Simulation summary

Ba4P2Te (space group I-42d) was studied in HSE06, where its calculated band gap E_g equals 1.85 eV. Within r2SCAN, PbSb2Te4 (space group C2/m) (no spin) is found to have a calculated band gap E_g of 0.43 eV.